{"formula": "Ga2SiTe", "sg": "Pna2_1, orthorhombic", "case": "gap: HSE06, wavelength: 2000, thickness: 500", "xc": "r2SCAN with independent particles and HSE06's gap, at 2000 nm", "n at 2000 nm (for ħω < direct Eg)": 3.389, "birefringence Δn at 2000 nm for a photon energy below the direct gap": 0.073}